Calculated properties

* SnSb (space group P4/mmm, No. 123), +0.75% [110] uniaxial strain: WC mean density of states in a window of roughly ±0.2 eV centred on E_F 0.543 states/eV per atom, energy relative to the unstrained structure 0.146 meV atom⁻¹, uniaxial stress (tension positive) 0.121 GPa
* InS (space group P6_3mc, No. 186): DFT-r2SCAN (remark: doubtful) mean density of states in a window of roughly ±0.2 eV centred on E_F 0.363 states/eV per atom
* HfPtSe2Te2 (space group P2/m), at 2 GPa: DFT-PBE mean density of states in a window of roughly ±0.2 eV centred on E_F 0.258 states/eV per atom
* La2ScTiO6 (space group P4/mmm): DFT-PBEsol mean density of states in a window of roughly ±0.2 eV centred on E_F 0.371 states/eV per atom
* TiSSe (space group P3m1): rev-vdW-DF2 mean density of states in a window of roughly ±0.2 eV centred on E_F 0.222 states/eV per atom, mean Fermi speed 3.479 10⁵ m/s
* Pd2NiGe2Si (space group P-4m2), -2.4% biaxial strain in the (001) plane: DFT-PBEsol mean density of states in a window of roughly ±0.2 eV centred on E_F 0.284 states/eV per atom, energy relative to the unstrained structure 13.29 meV atom⁻¹, average of the two in-plane principal stresses (tension taken as positive) -6.138 GPa
* ScPd5 (space group F-43m, No. 216): rSCAN mean density of states in a window of roughly ±0.2 eV centred on E_F 0.781 states/eV per atom
* NbWMoS6, nanosheet: vdW-DF-C09 mean density of states in a window of roughly ±0.2 eV centred on E_F 0.378 states/eV per atom
* TaWSSe3 (space group P3m1, No. 156), (11-20) biaxial strain, ε = -3.6%: rev-vdW-DF2 mean density of states in a window of roughly ±0.2 eV centred on E_F 0.418 states/eV per atom, energy relative to the unstrained structure 20.43 meV atom⁻¹, average of the two in-plane principal stresses (tension taken as positive) -4.612 GPa
* AgCu5Sn2 (space group Pm, No. 6): r2SCAN+rVV10 mean density of states in a window of roughly ±0.2 eV centred on E_F 0.252 states/eV per atom
* IrCo2Ni (space group P3m1): DFT-PBEsol (remark: doubtful) mean density of states in a window of roughly ±0.2 eV centred on E_F 1.214 states/eV per atom
* TiHfCSi (space group R3m, No. 160), 6 GPa: DFT-PBE mean density of states in a window of roughly ±0.2 eV centred on E_F 0.379 states/eV per atom, mean Fermi speed 5.022 10⁵ m/s
* BaSc2ZrS4 (space group C2/m, No. 12), (001) biaxial strain, ε = +1.5%: DFT-PBEsol mean density of states in a window of roughly ±0.2 eV centred on E_F 0.434 states/eV per atom
* TiMoSe2Te2 (space group P-6m2), on the lattice of WMoSe2Te2: PBE+rVV10L mean density of states in a window of roughly ±0.2 eV centred on E_F 0.540 states/eV per atom
* WTi3Si4 (space group Pmm2, No. 25), (010) biaxial strain, ε = +1%: DFT-PBEsol mean density of states in a window of roughly ±0.2 eV centred on E_F 0.518 states/eV per atom, energy relative to the unstrained structure 2.151 meV atom⁻¹, average of the two in-plane principal stresses (tension taken as positive) 2.272 GPa
* Ni6As2P (space group P-6, No. 174), (0001) biaxial strain, ε = +0.75%: DFT-PBEsol (remark: doubtful: the k-mesh, or the interpolation on it, may be too coarse) mean density of states in a window of roughly ±0.2 eV centred on E_F 0.654 states/eV per atom
* hcp In: DFT-PBEsol mean density of states in a window of roughly ±0.2 eV centred on E_F 0.462 states/eV per atom, mean Fermi speed 13.40 10⁵ m/s
* Mo4IrPt2Ag (space group Pmm2), -0.75% biaxial strain in the (001) plane: DFT-PBE mean density of states in a window of roughly ±0.2 eV centred on E_F 0.699 states/eV per atom, energy relative to the unstrained structure 2.932 meV atom⁻¹, average of the two in-plane principal stresses (tension taken as positive) -4.016 GPa
* Ta2NbGe3Si3 (space group C2, No. 5): MS2 mean density of states in a window of roughly ±0.2 eV centred on E_F 0.363 states/eV per atom
* InHgH2O2 (space group C2, No. 5): r2SCAN+D3(BJ) mean density of states in a window of roughly ±0.2 eV centred on E_F 0.156 states/eV per atom
* ZrAlB4 (space group Pmmm, No. 47), (001) biaxial strain, ε = -1%: DFT-r2SCAN mean density of states in a window of roughly ±0.2 eV centred on E_F 0.139 states/eV per atom
* Re3Ir (space group I4/mmm, No. 139), (001) plane strained biaxially by +2%, remaining dimensions unchanged: MS2 mean density of states in a window of roughly ±0.2 eV centred on E_F 0.797 states/eV per atom, mean Fermi speed 5.414 10⁵ m/s
* FePtNi6 (space group P4/mmm, No. 123), +3% [100] uniaxial strain, lateral dimensions fixed: DFT-PBEsol mean density of states in a window of roughly ±0.2 eV centred on E_F 1.284 states/eV per atom, spin polarization near the Fermi level -64.37 %, maximum site-projected spin moment 2.833 μB, energy relative to the unstrained structure 9.156 meV atom⁻¹, uniaxial stress (tension positive) 8.764 GPa
* LaB2 (space group I4/mmm, No. 139), cell parameters taken from LaC2: PBE+D3(BJ) mean density of states in a window of roughly ±0.2 eV centred on E_F 0.418 states/eV per atom, mean Fermi speed 7.040 10⁵ m/s
* HfWNb2Si4 (space group Pmmm), at 20 GPa: revPBE mean density of states in a window of roughly ±0.2 eV centred on E_F 0.470 states/eV per atom
* BiSbO4 (space group P-4m2, No. 115): DFT-r2SCAN mean density of states in a window of roughly ±0.2 eV centred on E_F 0.199 states/eV per atom
* Y2IrNi (space group Fm-3m): DFT-PBEsol mean density of states in a window of roughly ±0.2 eV centred on E_F 0.547 states/eV per atom, mean Fermi speed 5.918 10⁵ m/s
* ordered W0.4Mo0.6N (space group P-6m2, No. 187): WC mean density of states in a window of roughly ±0.2 eV centred on E_F 0.567 states/eV per atom
* Ti2O3 (space group R-3c, No. 167): PW91 (remark: doubtful) mean density of states in a window of roughly ±0.2 eV centred on E_F 0.432 states/eV per atom
* VNbS4, nanosheet, -1% uniaxial strain along the shortest lattice vector: DFT-PBE mean density of states in a window of roughly ±0.2 eV centred on E_F 0.435 states/eV per atom, spin polarization near the Fermi level -25.22 %, maximum site-projected spin moment 1.004 μB, energy relative to the unstrained structure 0.945 meV atom⁻¹, uniaxial stress (tension positive) -0.899 N/m
* Si3C (space group P-4m2, No. 115), (001) biaxial strain, ε = +2.4%: GFN1-xTB (tight binding) mean density of states in a window of roughly ±0.2 eV centred on E_F 0.109 states/eV per atom, energy relative to the unstrained structure 10.98 meV atom⁻¹, average of the two in-plane principal stresses (tension taken as positive) 4.582 GPa
* TaTiSiGe (space group Pm, No. 6), cell parameters taken from ZrTiSiGe: DFT-PBEsol mean density of states in a window of roughly ±0.2 eV centred on E_F 0.606 states/eV per atom